Calculated properties

r2SCAN molecular dynamics run on graphite(0001), one impact of a neutral 56 eV Ar atom, incident along the normal, aimed at a point 0.1 Å from the middle of the widest gap between the top atoms, on a line that passes 1.32 Å from C at the top and 1.36 Å from C at the top, slab at 0 K (remark: not checked against measurements; one trajectory, not a mean) finished: exit angle of the reflected Ar (from the normal) = 25 degrees, scattering angle of the reflected Ar (from its incident direction) = 155 degrees